DFT results

At the r2SCAN+rVV10 level, InSbSe3 (space group Pnma) shows an energy to give off solid Se of 0.52 eV per Se atom and a mass that the first step gives off as Se of 25.0 %.